[r2SCAN on HSE06 geometries] o-HfO2 (Pca2_1), strontium incorporated on the hafnium sublattice complexed with tantalum incorporated on the hafnium sublattice (Sr_Hf–Ta_Hf), charge -2, spin 1/2, about C1 symmetry, nucleus: Hf with 7 O at 1.95 to 2.28 Å, 3.96 Å from the atom with the most spin (remark: the electron may be partly the host's own): net spin on the atom (in its Voronoi cell) = 0.006 electrons
[HSE06] β-SiC, boron incorporated on the carbon sublattice complexed with boron incorporated on the carbon sublattice (B_C–B_C), 3C polytype, charge -1, spin 1/2, about C2v symmetry, nucleus: Si with 3 C at 1.89 to 1.90 Å and 1 B at 1.92 Å, 1.92 Å from the atom with the most spin, mean of 4 alike: net spin on the atom (in its Voronoi cell) = 0.002 electrons, net s spin on the atom (in its PAW sphere) = -0.002 electrons, net p spin on the atom (in its PAW sphere) = -0.004 electrons, net d spin on the atom (in its PAW sphere) = 0.004 electrons